Crystal; Space group; Theory; Result
RaCu2S2; I4/mmm; r²SCAN shifted to the HSE06 gap; "refractive index in the long-wavelength limit 2.68; ε_inf 7.20; RI at 589 nm 2.87; optical anisotropy Δn in the long-wavelength limit 0.049; 589 nm birefringence 0.134; E_onset (direct absorption, α = 1/μm) 1.67 eV"
EuAtCl; Pnma; r²SCAN+rVV10; "computed direct gap Eg^dir 1.19 eV; computed band-gap energy (incl. SOC) 0.90 eV"
KNbOCl4; C2; r²SCAN+rVV10 shifted to the HSE06 gap; "refractive index in the long-wavelength limit 1.94; ε_inf 3.78; RI at 589 nm 2.02; optical anisotropy Δn in the long-wavelength limit 0.103; 589 nm birefringence 0.139; constringence 16"
ErCr4Al8; I4/mmm; DFT-r2SCAN; atomic volume 16.1 Å³/atom
Sr2AgIn6; P-3m1; DFT-r2SCAN; "interband ε2 at 3 eV 12; interband ε2 at 5 eV 3.4"
NpSe2Cl2; C2/m; r²SCAN+rVV10; "me* along [101] 1.3 m0; electron effective mass along b 12 m0; effective electron mass at 2° to the [10−1] direction 38 m0"
γ2′-AuCd; -; DFT-r2SCAN; "stiffness matrix element C11 153 GPa; stiffness matrix element C12 99.0 GPa; stiffness matrix element C13 80.1 GPa; stiffness matrix element C22 102 GPa; stiffness matrix element C23 101 GPa; stiffness matrix element C33 140 GPa"
Sc3NbN4; Cmmm; DFT-r2SCAN; "number of electrons in occupied 3d states per Sc atom 1.5; EF-referenced center of mass of the occupied Sc 3d partial DOS -4.15 eV; number of electrons in occupied 4d states per Nb atom 3.3; EF-referenced center of mass of the occupied Nb 4d partial DOS -4.33 eV; number of electrons in occupied 2p states per N atom 4.2; EF-referenced center of mass of the occupied N 2p partial DOS -4.61 eV"
Ca6Ga2O; P21/c; DFT-r2SCAN; density of states at the Fermi level 0.45 per eV per atom
Ba2AgAl2; C2/c; DFT-r2SCAN; "optical reflectivity R at 450 nm 48 %; optical reflectivity R at 550 nm 52 %; optical reflectivity R at 633 nm 51 %; optical reflectivity R at 650 nm 52 %"
SrMgAgIn2; Imm2; DFT-r2SCAN; "stiffness matrix element C44 25.0 GPa; stiffness matrix element C55 23.6 GPa; stiffness matrix element C66 23.1 GPa"
Mg4Pd5Ag; P4/mmm; DFT-r2SCAN; "Mg–Pd nearest-neighbor distance 2.68 angstrom; Pd–Ag nearest-neighbor distance 2.79 angstrom"
Zr6Al7; R-3m; DFT-r2SCAN; "number of electrons in occupied 4d states per Zr atom 3.1; EF-referenced center of mass of the occupied Zr 4d partial DOS -1.48 eV; number of electrons in occupied 3p states per Al atom 2.3; EF-referenced center of mass of the occupied Al 3p partial DOS -3.23 eV"
Li2MnF4; P4322; DFT-HSE06; computed direct gap Eg^dir 5.38 eV
SrHgF6; R-3m; DFT-r2SCAN; "E_hull 55 meV per atom; crystal binding energy relative to isolated atoms 3.14 eV per atom; volumetric mass density 5.92 g/cm3; ΔHf (incl. SOC) -2.215 eV per atom"
SrSc4Ni5; P4/mmm; DFT-r2SCAN; "EFG Vzz (Sr) -11.7 ×10²¹ V/m²; Sr-site field-gradient asymmetry parameter 0.00; magnitude of the Sr quadrupole coupling constant 86.5 MHz; highest ν_NQR(Sr) 14.4 MHz"